Q: What does RPBE give for a single Mo adatom on Cu(100) with Pb in a quarter of its top layer (remark: not checked against measurements; the adatom is metastable, as it's lower once it enters or rearranges the surface; it may sink or react before it hops; functionals disagree on its spin; the added element's arrangement is assumed)?
A: The hopping diffusion barrier in the easiest direction is 0.377 eV and the barrier for exchange with a surface atom is 0.332 eV.

Q: What does r²SCAN+rVV10 give for a single Rh adatom on a pseudomorphic Rh overlayer one atomic layer thick on Ru(0001) (remark: not checked against measurements; the added element's arrangement is assumed)?
A: The hopping diffusion barrier in the easiest direction is 0.143 eV.